[r2SCAN+rVV10] Si0.5Ge0.5(100)-(2×1):F (one F per dimer atom), etch step (*Ge)(*Si)(*SiF)GeF + HF(g) → (*Ge)(*SiF)GeF2 + *SiH (HF breaking the Ge-Si back bond), at the Ge that starts bonded to F at 1.75, Si at 2.40, Si at 2.47 and Ge at 2.44 Å, whose 2.40 Å bond breaks, 1.22 nm² cell (remark: its k-points omit Γ, so the gap may be too wide; one random arrangement of the alloy): vacuum-referenced highest occupied eigenvalue of the slab prior to the step = -7.05 eV, lowest unoccupied level of the slab relative to the vacuum level before reaction = -5.64 eV
[binary-encounter-Bethe (BEB) theory on G0W0 levels//ωB97X-D3(BJ)] gaseous SiMe3(OH), name: hydroxytrimethylsilane (remark: not checked against measurements): position of the maximum in the electron ionisation cross-section = 74 eV
[PBEsol on HSE06 geometries] wurtzite GaN (P63mc), Mn on Ga's site next to interstitial H, charge 0, spin 5/2, about C3v symmetry: net unpaired spin on all gallium atoms combined = 0.16 electrons, net unpaired spin on all hydrogen atoms combined = 0.14 electrons, net unpaired spin on all manganese atoms combined = 4.15 electrons, net unpaired spin on all nitrogen atoms combined = 0.56 electrons
[DFT (r2SCAN)] cubic germanium (Ge) (Fd-3m), Au_Ge at the perfect screw dislocation, Burgers vector 1/2⟨110⟩, line along ⟨110⟩, core structure: glide set, reconstructed with a double period, one defect per 16.1 Å of line (remark: this method missed its lab check in Si): defect–dislocation interaction energy at defect charge q = 0, with attraction counted as positive = 1.36 eV
[r2SCAN ΔSCF on r2SCAN+rVV10 geometries] clean m-HfO2(001), surface Hf atom (bonded to 6 O; 0.9 Å below the adsorbate-free surface's top heavy atom) beside reacted SiHMe3 (split into C3H9Si (on Hf and O) and H (on Hf)), coverage 0.95 per nm² (remark: its lab check passed, but had no case like this; the surface is metastable, as it has a lower form; other products may be lower; less sure for a transition metal in a compound): Hf 4f7/2 BE shift from the substrate signal = -0.05 eV, Hf 4f7/2 initial-state shift vs. the substrate line = -0.18 eV, final-state relaxation term in BE(Hf 4f7/2) − BE(substrate Hf 4f7/2) = 0.13 eV
[PBEsol on HSE06 geometries] wurtzite AlN (P63mc), Be on Al's site next to Mg on Al's site, charge 0, spin 1, about C1 symmetry, nucleus: Al with 4 N at 1.87 to 1.90 Å, 1.89 Å from the atom with the most spin: ²⁷Al nuclear quadrupole coupling constant (NQCC) = 4.87 MHz, Voronoi spin population of the atom = 0.001 electrons
[r2SCAN+rVV10] bilayer of GaSe-type In2SSe (S-In-In-Se from the bottom) on InSe midway between AbbA BaaB and AbbA CbbC stacking, sites lettered from the bottom, anions in capitals, strained to a common lattice (remark: not checked against measurements): relative stacking energy (reference: AbbA BaaB) = 20.48 meV per unit cell, van der Waals gap (distance between facing atomic planes) = 3.203 angstrom, ΔV (top vacuum − bottom vacuum) = 143.6 mV
[DFT (r2SCAN)] amorphous In-Ga oxide (In:Ga = 1:5), In atom (bonded to 6 O; 3.71 Å from the defect) at interstitial H (charge -1; as H on metal; nearest metals Ga at 1.6 Å, Ga at 1.9 Å, Ga at 2.6 Å, Ga at 2.9 Å and Ga at 3.0 Å) (remark: not checked against measurements; a learned potential made the glass; usually not the lowest form at this charge; without the cell's charged background, about 0.2 eV higher per unit of positive charge; with the core hole its sign may differ): initial-state indium 1s core-electron binding energy minus its mean value in the film without defects = -0.03 eV, defect-induced initial-state shift in the In 1s binding energy of the same atom = -0.09 eV
[HSE06 ΔSCF on r2SCAN+rVV10 geometries] hydroxylated monoclinic ZrO2(001), with 7.5 bridging OH per nm², Ta atom (in C12H29N3Ta; bonded to 3 N, and to 3 O of the surface) of the adsorbed product of the step O-H* + Ta(NtBu)(NEt2)3 → O-Ta(NtBu)(NEt2)2* + HNEt2, coverage 0.93 per nm² (remark: not checked against measurements; the product may have lower forms; less sure for a transition metal in a compound): core-level Ta 4f7/2 binding-energy shift (relative to Ta bonded to 4 N in gaseous Ta(NtBu)(NEt2)3) = 0.35 eV
[hybrid DFT (HSE06)] O-site P in free-standing BiOCl single layer (remark: a further charge may be stable): equilibrium charge state at midgap = 2 e, maximum stable charge state = 2 e, lower end of the range of stable charges = -1 e
[r2SCAN+rVV10] hydroxylated wurtzite ZnO(0001), with 5.6 bridging OH per nm², reaction OH* + HCOOH → O2CH* + H2O (surface group's replacement), 1.08 nm² cell (remark: not checked against measurements; the polar slab has an unscreened field): E_rxn at the most stable site found (separated products vs. separated reactants) = -1.05 eV
[transition-state theory on RPBE//r2SCAN+rVV10] amorphous Si2N2O surface with 1.7 NH2/nm², 3.4 OH/nm² and 3.4 NH/nm², etch step (*NH)(*O)SiF2 + HF(g) + HF(g) → (*O)SiF3···*NH2 + HF(g) (HF adding across the Si-N back bond, with a second HF as the proton's relay; once the site has reacted with 1 HF), at the Si that starts bonded to F at 1.58, F at 1.60, O at 1.62 and N at 1.68 Å, 1.18 nm² cell (remark: r2SCAN+rVV10 missed its lab check on barriers; a higher saddle may lie on the way; a proton is already shared or passed in the adsorbed state; its edge-sharing tetrahedra may be unusually reactive; one patch of a glass that a learned potential made; one site of one small amorphous model; the surface is metastable, as it has a lower form): log10 of the rate constant in s⁻¹ for passage from the adsorbed state through the TS at 25 °C = -12.4, log10 of the rate constant in s⁻¹ for passage from the adsorbed state through the TS at 250 °C = -1.8, log10 of the rate constant in s⁻¹ for passage from the adsorbed state through the TS at 600 °C = 3.8
[DFT (LDA)] BeO (wurtzite), Zn content 33.3% of cation sites, stress-free, one quasi-random Be32Zn16O48 cell, lowest unconstrained path found for polarization reversal in 48 formula units (remark: not checked against measurements): ferroelectric switching energy barrier = 46.3 meV per formula unit
[scalar-relativistic Hartree-Fock] Lu + Hg system (two neutral atoms in free space), lowest electronic state found, spin-unrestricted (remark: unlike r2SCAN's): net number of unpaired spins at a separation of 0.8 Å = 3, net number of unpaired spins at a separation of 0.9 Å = 3, net number of unpaired spins at a separation of 1.8 Å = 3
[DD-r2SCAN] α-quartz GeO2 (P3121), S migration by the vacancy mechanism, path: the lowest for long-range travel along one line, on O's site, paired with a vacancy of O, charge +2 (remark: not checked against measurements): barrier height for migration = 3.20 eV
[rev-vdW-DF2] CH2CHC* → CHCHC* + H* on Al/Cu-terminated θ-CuAl2(101) (remark: not checked against measurements): reaction energy for separately adsorbed reactants and products = 0.11 eV
[hybrid DFT (HSE06)] rock-salt magnesium monoxide, pair made of Ga substituting for Mg and the Mg vacancy (GaMg–VMg), charge +1, spin 1, about C2v symmetry, nucleus: O with 5 Mg at 2.14 to 2.23 Å, with the most spin, mean of 2 alike: isotropic ¹⁷O hyperfine constant A_iso = -23.0 MHz, ¹⁷O dipolar hyperfine coupling T (A∥ = a_iso + 2T) = -59.1 MHz, oxygen-17 quadrupole coupling constant (QCC) = -14.9 MHz, asymmetry of the EFG tensor = 0.00, Voronoi spin population of the atom = 0.799 electrons, l = 0 projected spin population in the atom's PAW sphere = 0.012 electrons
[r2SCAN+rVV10] tetragonal HfO2:S (P42/nmc), 6.25% anion-site substitution, stress-free, Hf32O60S4 cell (remark: the tetragonal cell is distorted, and is tetragonal only on average): mean Born charge of hafnium = 5.21 e, mean Born charge of oxygen = -2.65 e, mean Born charge of sulfur = -1.91 e
[harmonic transition-state theory on r2SCAN+rVV10//rev-vdW-DF2] the reaction SiH3I* → SiH2I* + H* on Sc/Si-terminated ScSi(010) (axes c < a < b) (remark: the same calculation in rev-vdW-DF2 missed its lab check on barriers; a bond is so stretched that an adsorbate may be little more than its pieces; the path may rise further; the barrier may be far too high, as the path may not begin at the reactant's lowest pose; it probably has a faster way to split; only an estimate, as no saddle converged): base-10 logarithm of the per-site reverse rate constant in s⁻¹ at 300 °C and unit coverages = -4.0
[TASK on r2SCAN geometries] S-doped InGaZnO4 (R3m, 2.78% of O sites substituted, 1.4×10²¹ cm⁻³), crystal with Ga and Zn in separate layers, periodic array of neutral dopants, site beside 1 Ga and 3 Zn, at the undoped r2SCAN lattice, site symmetry m, no spin-orbit coupling (remark: not checked against measurements): calculated band gap Eg of the undoped host = 2.672 eV
[hybrid DFT (HSE06)] HfZrO4 (Pc), Sr on Hf's site next to Y on Hf's site, polar orthorhombic phase, Hf and Zr in alternate (001) planes, charge 0, spin 1/2, about C1 symmetry, nucleus: O with 2 Zr at 2.07 to 2.26 Å, 1 Hf at 2.15 Å and 1 O at 2.30 Å, 2.3 Å from the atom with the most spin (remark: a lower, rearranged state exists): atomic p spin population ρp (PAW sphere) = 0.221 electrons
[B3LYP-D4/C-PCM] intermediate in the aqueous cleavage of the Si-C bond of Si(OSiH3)(OH)2-CH3 (a cluster model of a low-k organosilicate) by water (helped by ethylenediamine), 3 further explicit waters, etchant at 1 mol/L, associative path; at this point: adduct: distance between the central Si and the leaving C = 1.883 angstrom
[RPBE] H diffusion along the coincidence interface of Cu(111) with C-terminated 3C-SiC(-1-1-1), matched at 13:9 surface cells, rotated by 13.9°, SiC strained by -1.4% and -1.4% (remark: the same calculation in r2SCAN missed its lab check; an idealized interface): activation energy for diffusion along [-101] (including any defect formation energy) = 0.81 eV, activation energy for diffusion along [1-21] (including any defect formation energy) = 0.81 eV, activation energy in the easiest direction minus the bulk value = 0.50 eV, activation energy in the easiest direction minus the bulk value, plus the segregation energy = -0.10 eV
[DD-r2SCAN] 3C-gallium monophosphide, pair made of Cd substituting for Ga and Cd substituting for Ga (CdGa–CdGa), in its lowest form at each charge (remark: not checked against measurements): minimum eigenvalue of the elastic dipole tensor P(q = -1), electron chemical potential at the VBM (positive for a defect that expands the host) = 4.4 eV, middle principal elastic dipole moment at charge -1, Fermi level at VBM (sign convention: positive expands the crystal) = 12.6 eV, maximum eigenvalue of the elastic dipole tensor Pij for q = -1 and EF = E_VBM (positive = expansive) = 13.2 eV
[LAK on r2SCAN geometries] amorphous In-Ga-Zn-O (In:Ga:Zn = 2:1:1), H atom (of a hydroxyl; nearest O at 0.981 and 2.00 Å; its O has Ga at 1.88 Å (which has 4 O), Ga at 1.92 Å (5 O)) at interstitial H (charge +1; as a hydroxyl; nearest metals Ga at 2.4 Å, Ga at 2.6 Å, Ga at 2.8 Å, In at 3.1 Å and Zn at 3.1 Å) (remark: such values missed their lab check, which had only other elements; a learned potential made the glass): ²H NMR quadrupolar coupling parameter C_Q = 0.245 MHz, asymmetry ηQ of the quadrupole coupling tensor = 0.09
[hybrid DFT (HSE06)] interstitial H defect near the a-SiO2/β-Ga2O3 interface with (-201) orientation, 5.2 Å into the β-Ga2O3 from interface 2, bonded to 1 O at charge +1, bonded to 2 Ga at charge -1 (remark: one site in one model; the H stays a proton, with its electrons on the stack's own atoms; its depth differs with its charge; this method missed its lab check): defect effective U parameter centered on charge state 0 = -1.49 eV
[hybrid DFT (HSE06)] corundum (aluminum(III) oxide), La substituting for Al (LaAl), in its lowest form at each charge (remark: not checked against measurements): relaxation volume for q = +2, EF at the VBM = 20.1 Å³, trace of the relaxation volume tensor for q = +2, EF at the CBM = 36.5 Å³
[transition-state theory on RPBE//r2SCAN+rVV10] uncovered Pd(111) surface, reaction NH3 → NH2* + H* (dissociative adsorption), 1.05 nm² cell (remark: r2SCAN+rVV10 missed its lab check on barriers; its electronic state is in doubt): common logarithm of the rate constant in s⁻¹ for the adsorbed reactant to cross the barrier at 400 °C = 2.6
[optB88-vdW//rev-vdW-DF2] step HF* → F* + H* on the Al-terminated RuAl(100) surface with a F precoverage of 14.9 nm⁻², 1.07 nm² cell (remark: the same calculation in rev-vdW-DF2 missed its lab check on clean surfaces' barriers; the surface itself rearranges; the layer rearranges into a higher form than its reference, and a lower one may exist): activation energy from the adsorbed reactant = 0.73 eV, reverse barrier height, Eb,rev, from products at infinite separation on the surface = 1.81 eV, apparent activation energy relative to the gas-phase reactant = 0.38 eV
[RPBE ΔSCF on r2SCAN+rVV10 geometries] bare C54-TiSi2(001), Cl atom (in Cl4Ta; bonded to Ta, and to Ti of the surface; Cl-Ta 2.53 Å, Cl-surface Ti 2.90 Å) of reacted TaCl5 (split into Cl4Ta (on Si and Ti) and Cl (on Ti)), coverage 0.64 per nm² (remark: not checked against measurements; the thin slab distorts; the surface is metastable, as it has a lower form; other products may be lower): ΔEB(Cl 2p3/2) + Φ(adsorbate-free surface), relative to the average over 5 Cl bonded to Ta in gaseous TaCl5 = -3.37 eV
[BEEF-vdW on rescaled rev-vdW-DF2 geometries] Nb substituting for one Mo atom at a depth of 3.0 Å in Mo(100) (remark: the same calculation in rev-vdW-DF2 missed its lab check on pure metals): E_f(Nb_Mo) with respect to solid Nb and Mo = -0.38 eV, solute segregation energy (zero at the corresponding site 4.6 Å deep, negative where this site is more stable) = -0.17 eV
[rev-vdW-DF2] a-SiO2 surface at a coverage of 4.1 OH/nm², band of the C-C stretch of CH3 bonded to C (mixed with the N-C stretch of CH3 bonded to N; N-C stretch of CH2 bonded to C and N; the higher in wavenumber of 2 such; one mode per cell) at the reacting site after the step O-H* + (O)2Hf(NEtMe)2* → (O)3Hf(NEtMe)* + HNEtMe (earlier: Hf(NEtMe)4 binds at O-H and loses NEtMe as HNEtMe, then the grafted group loses NEtMe as HNEtMe to another O-H), 1.5 nm² cell (remark: such values missed their lab check in r2SCAN+rVV10; one small patch, and a learned potential made the glass; the product may have lower forms): harmonic vibrational wavenumber ν̃ = 987 cm-1